DFT results

We ran HSE06@PBE on O replacing N in LiNaAsPN4 (space group I-4, no. 82) (1-in-16 replacement) and found that its calculated largest energy gap near the Fermi level is 2.426 eV, its calculated E_LUMO − E_HOMO is 1.501 eV, its total spin magnetic moment of the cell is 1 Bohr magnetons and its largest atomic spin magnetic moment is 0.210 Bohr magnetons. When the (110) surface plane of chromium (space group Im-3m, no. 229) (d_slab = 22.1 Å) is calculated with MACE-MPA-0 (machine-learned potential), the surface formation energy is 3.07 J m⁻². As measured, Cr (bcc, Im-3m) has a mean surface energy of 2.2 J/m².